Simulation summary

oxygen vacancy near the Si4O5N2/Si(001) interface, d = 4.7 Å from interface 1 into a-Si4O5N2, local coordination 2 × Si / HISS (remark: one site in one model; shallow levels aren't counted; the defect moves or rebonds away from this site; its rebonding leaves an atom further out short of a bond) / ground-state charge state in the p-type limit (E_F at the Si VBM): 1 e / stable defect charge at the n-type limit of the Si gap (E_F = E_CBM): 0.00 e
N on Si's site near the interface of SiO2 on Si(001) (model 3), 3.9 Å deep in Si, measured from interface 1 / r2SCAN meta-GGA (remark: one site in one model; shallow levels aren't counted) / ground-state charge state in the p-type limit (E_F at the Si VBM): 0.00 e / stable defect charge at the n-type limit of the Si gap (E_F = E_CBM): -1 e
Si vacancy near the Si2N2O/Si(001) interface, depth 5.0 Å in Si (interface 2), site coordinated by 4 Si / r2SCAN meta-GGA (remark: one site in one model; shallow levels aren't counted; a nearby site is lower; a lower state of another sort isn't counted) / ground-state charge state in the p-type limit (E_F at the Si VBM): 0.00 e / stable defect charge at the n-type limit of the Si gap (E_F = E_CBM): -1 e